Compound	System	Functional	Remark	Al(film)–Co(electrode) contacts per unit interface area [per nm²]	Closest Al(film)···Co(electrode) contact [angstrom]	Average Al(film)–Co(electrode) contact distance [angstrom]	Surface density of atomic contacts between the film's aluminum and the electrode's aluminum [per nm²]	Shortest interatomic distance between aluminum in the film and aluminum in the electrode [angstrom]	Mean separation of contacting Al atoms, one in the film and one in the electrode [angstrom]
CoAl(110)/w-AlN(0001)/CoAl(110) heterostructure under short-circuit boundary conditions	8 cation planes thick, CsCl-type CoAl strained to fit the film, abrupt single-domain model, at the interface that the polarization points toward	r2SCAN+rVV10	not checked against measurements	12.0	2.43	2.67	9.6	2.86	2.87